{"compound": "La2FeIr3P4", "space_group": "P-4m2, tetragonal", "system": "manganese on the iron site (MnFe), 1 in 4", "method": "r2SCAN", "remark": "doubtful: the cell isn't fully relaxed", "density of electronic states g(E) within roughly 0.4 eV on either side of the Fermi level [states/eV per atom]": 0.467, "spin polarization P close to the Fermi level [%]": -9.41, "total spin magnetic moment of the cell [μ_B]": 12.46, "largest single-site spin moment (m_max) [μ_B]": 3.739}
{"compound": "pyroxene-type BiGaO3", "system": "(0 0 1) surface, 9.9 Å film", "method": "PBEsol", "VBM depth below vacuum [eV]": 4.56}
{"compound": "YSc3Ni4", "space_group": "R-3m, rhombohedral", "system": "(10-10) surface, 6.4 Å film", "method": "r²SCAN+rVV10", "work function [eV]": 3.31}
{"compound": "HfNb3WC5", "space_group": "R3m, rhombohedral", "system": "vanadium on the hafnium site, 1 in 4", "method": "PBEsol", "remark": "doubtful: the cells may differ in a second way, such as a distortion that only some of them made, so their differences needn't come from the stated change", "substitutional energy [eV]": 1.59}
{"compound": "La2Pd6Al", "system": "(10-10) film, about 10 Å thick (on the ordered crystal's own axes), with Lu for the outermost La", "method": "HSE06", "density of electronic states g(E) within roughly 0.2 eV on either side of the Fermi level [states/eV per atom]": 0.287}
{"compound": "BaPdInSn2", "space_group": "I4mm, tetragonal", "system": "(1 0 0) surface, 4.8 Å film", "method": "HISS", "calculated band-gap energy [eV]": 0.00}
{"compound": "YHf2Zr3N6", "space_group": "P-1, triclinic", "method": "HSE06", "density of electronic states g(E) within roughly 0.4 eV on either side of the Fermi level [states/eV per atom]": 0.258}
{"compound": "Sr2Rh3PdGe4", "space_group": "P-4m2, tetragonal", "system": "neutral germanium vacancy (VGe) (site 1 of 3), 30-atom cell", "method": "r2SCAN", "density of electronic states g(E) within roughly 0.4 eV on either side of the Fermi level [states/eV per atom]": 0.587}
{"compound": "MgLa3Bi5", "space_group": "P63/mcm, hexagonal", "system": "germanium on the bismuth site (GeBi) (8-fold site), 1 in 20", "method": "r2SCAN", "density of electronic states g(E) within roughly 0.4 eV on either side of the Fermi level [states/eV per atom]": 0.584}
{"compound": "HfPd2In", "system": "(110)-oriented film, about 10 Å thick", "method": "mTASK", "remark": "doubtful", "work function [eV]": 3.72}
{"compound": "Sr4CaS5", "space_group": "I4/mmm, tetragonal", "method": "mBEEF", "hole eff. mass (directional harmonic avg.) [mₑ]": 0.621}
{"compound": "Au3In4Sn2", "space_group": "P-3m1", "system": "neutral Sn vacancy, 36-atom cell", "method": "HSE06", "density of electronic states g(E) within roughly 0.4 eV on either side of the Fermi level [states/eV per atom]": 0.334}